Computed values

| Crystal | Space group | System | Method | Remark | Bulk modulus [GPa] | lab value |
|---|---|---|---|---|---|---|
| Al5NP2As2 | R3m | - | PET-MAD-S 1.6 (machine-learned potential) | - | 86 | - |
| magnesium cobaltite | Pmmn | - | DFT-PBE | - | 157 | - |
| Ga5AlPSb5 | Cm | - | SevenNet-0 (machine-learned potential) | - | 45 | - |
| BiSb3SeTe5 | Imm2 | - | PET-OMAD-S (machine-learned potential) | - | 47 | - |
| SnSiO4 | I-4 | cell parameters taken from GeSiO4 | DFT-PBEsol | - | 27 | - |
| Ag6GeWS8 | Pm | - | PET-OMat-S (machine-learned potential) | - | 46 | - |
| pyrochlore Zr2Lu2O7 | Fd-3m | - | r2SCAN+D3(BJ) | - | 185 | - |
| potassium phosphide | P63/mmc | - | DFT (LDA) | - | 20 | - |
| Ti | Fm-3m | - | RPBE | - | 101 | Ti (P63/mmc): bulk modulus 106.4 GPa (300 K, isothermal) |
| Sc2SrSnO6 | R3 | - | MACE-MPA-0 (machine-learned potential) | - | 133 | - |
| GaScAu2S4 | P-3m1 | - | DFT-PBE | - | 65 | - |
| SnGe2Si3N8 | C2/m | - | PET-OMat-S (machine-learned potential) | - | 230 | - |
| Sc | Fm-3m | - | DFT-PBEsol | - | 54 | Sc (hexagonal, P63/mmc): bulk modulus 56.6 GPa |
| GaCa2SbO6 | P4/mmm | - | DFT (r2SCAN) | doubtful: the cell is unstable against strain in DFT | 175 | - |
| Au | Fm-3m | - | DFT (r2SCAN) | - | 154 | bulk modulus 172 GPa |
| rock-salt scandium phosphide | - | - | DFT (LDA) | - | 111 | - |
| titania | P3221 | - | rigid-ion Morse (force field) | - | 90 | TiO2 (rutile, P42/mnm): bulk modulus 216 GPa (isothermal) |
| GaB3P4 | P-43m | - | MACE-MPA-0 (machine-learned potential) | - | 121 | - |
| Ca2NCl | P-3m1 | - | SevenNet-0+D3(BJ) (machine-learned potential) | - | 60 | - |
| Ag9InSn2 | P-6m2 | - | PET-OMat-S (machine-learned potential) | - | 71 | - |
| AlInPSb | Pmm2 | - | PET-MAD-S 1.6 (machine-learned potential) | - | 58 | - |
| TiSi5N8 | I-4 | - | PET-MAD-S 1.6 (machine-learned potential) | - | 238 | - |
| AlInSb2 | P-4m2 | - | PET-MAD-S 1.6 (machine-learned potential) | - | 46 | - |
| NbRuO4 | Cmmm | - | DFT-PBE | - | 228 | - |